First-principles data

Calculations on the molybdenum gold telluride MoAu3Te4 (space group P-43m, No. 215) with MACE-MPA-0 (machine-learned potential) yield a volume of 31 Å³ per atom.

With HSE06, we obtain for intermetallic VNi2 (space group I4/mmm, No. 139) a bulk modulus of 233 GPa.